Computed values

Task: estimate the BEEF-vdW result for a 2D sheet of Pt$_3$NiO$_8$.
Answer: CBM depth below vacuum 6.71 eV

Q: What does PET-OMat-S (machine-learned potential) give for Al$_2$PAs(1 0 0) surface in Pca2$_1$, orthorhombic (3.4 Å film)?
A: The surface energy σ is 0.41 J m-2.

Q: What does PET-MAD-S 1.6 (machine-learned potential) give for Ti$_5$As$_2$S(0 1 0) surface in Pbam, orthorhombic (15.1 Å film)?
A: The surface energy σ is 2.21 J m-2.

Task: estimate the r²SCAN result for La$_2$PdIn$_2$ in C2/m, monoclinic.
Answer: density of states within about 0.2 eV of the Fermi energy 0.708 states/eV per atom

Task: estimate the GGA-PBEsol result for RuIr(10-10) surface in P-3m1, trigonal (9.4 Å film).
Answer: density of states within about 0.2 eV of the Fermi energy 1.347 states/eV per atom

Q: What does HSE give for Sc$_3$Au$_2$Al$_4$ in C2/m, monoclinic?
A: The density of states within about 0.4 eV of the Fermi energy is 0.434 states/eV per atom.

Q: What does r2SCAN+rVV10 give for Zr$_4$Mo$_4$CN$_7$ in Pm, monoclinic?
A: The density of states within about 0.4 eV of the Fermi energy is 0.389 states/eV per atom.

Task: estimate the LDA result for the Pb$_{\mathrm{Mg}}$ defect in MgGa in Cmcm, orthorhombic (1 in 12) (remark: doubtful: it includes the strain energy of another functional's geometry).
Answer: ΔE$_{sub}$ 0.90 eV

Q: What does SG4 give for ScTaCo$_2$Bi$_2$(1 0 0) surface in Pmn2$_1$, orthorhombic (8.6 Å film) (remark: doubtful: it includes the strain energy of another functional's geometry)?
A: The surface energy σ is 1.68 J m-2.

Q: What does r²SCAN give for the neutral Pb$_{\mathrm{i}}$ defect in Zr$_5$Pb$_3$Se in P6$_3$/mcm, hexagonal (36-atom cell)?
A: The maximum change in position of a host atom is 2.429 Å.

Task: estimate the r²SCAN result for the neutral v$_{\mathrm{Ge}}$ defect in Fe$_3$GaGe$_2$ in P6/mmm, hexagonal (36-atom cell, from the pure elements).
Answer: energy of formation 2.25 eV

Task: estimate the r2SCAN+D3(BJ)-ATM result for a neutral Cu vacancy in TaNb4Cu4Si4 in I4/m (26-atom cell).
Answer: density of states within about 0.4 eV of the Fermi energy 0.336 states/eV per atom

Q: What does SevenNet-0 (machine-learned potential) give for Ta substituting for Nb in Ti2NbB4 in Immm (1 in 5)?
A: The ΔE$_{sub}$ is -0.07 eV.

Q: What does LDA give for the Fe$_{\mathrm{Co}}$ defect in Ta$_2$Co in I4/mcm, tetragonal (1 in 8)?
A: The density of states within about 0.4 eV of the Fermi energy is 0.967 states/eV per atom.

Q: What does r²SCAN give for a 2D sheet of ZrSn$_2$SSe$_5$ in Cm, monoclinic (1 layer)?
A: The computed direct band gap is 1.127 eV.

Q: What does BEEF-vdW give for O substituting for C (next to 6 Nb) in TiNb5C2N4 in P1 (1 in 8)?
A: The density of states within about 0.4 eV of the Fermi energy is 0.399 states/eV per atom.